We ran DFT-PBE on the (001) surface plane of NaCl-type SrO (10.4 Å slab) and found that its surface energy σ is 0.50 J/m^2.
When the (111) surface plane of cubic Ag2O (space group #224) (11.1 Å slab) is calculated with revTPSS (remark: doubtful: it includes the strain energy of another functional's geometry), the surface energy σ is 0.54 J/m^2.
We ran MACE-MPA-0 (machine-learned potential) on the (111) surface plane of face-centered cubic Pd (4.5 Å slab) and found that its surface energy σ is 1.32 J/m^2. Measurements on Pd (fcc, Fm-3m) find a mean surface energy of 2.1 J/m².
We ran MACE-MPA-0 (machine-learned potential) on the (101) surface plane of Hf2Ge (space group #140) (6.2 Å slab) and found that its surface energy σ is 1.79 J/m^2.
We ran MEAM (force field) on the (110) surface plane of B2 FeCo (space group #221) (11.9 Å slab) and found that its surface energy σ is 2.47 J/m^2.
We ran EAM (force field) on the (11-20) surface of AgAl6 (space group R-3) (11.3 Å film) and found that its surface energy σ is 1.11 J/m^2.
We ran DFT-PBE on the (010) surface plane of ordered In0.5Ga0.5N (space group #26) (11.7 Å slab) (remark: doubtful: it includes the strain energy of another functional's geometry) and found that its surface energy σ is 1.42 J/m^2.
We ran DFT-PBE on the (110) surface plane of NbP (space group #109) (8.3 Å slab) and found that its surface energy σ is 2.17 J/m^2.
We ran DFT-PBE on the (001) surface plane of MnTe2 (space group #205) (6.7 Å slab) and found that its surface energy σ is 0.24 J/m^2.
We ran DFT (LDA) on the (11-20) surface plane of BiLiO3 (space group #167) (8.1 Å slab) (remark: doubtful: it includes the strain energy of another functional's geometry) and found that its surface energy σ is 1.41 J/m^2.
When the (11-20) surface plane of InBP2 (space group #156) (7.3 Å slab) is calculated with DFT (LDA) (remark: doubtful: it includes the strain energy of another functional's geometry), the surface energy σ is 0.29 J/m^2.
We ran DFT-PBE on the (010) surface of HfZr2Ni3Al3 (space group Amm2) (17.7 Å film) (remark: doubtful: it includes the strain energy of another functional's geometry) and found that its surface energy σ is 2.08 J/m^2.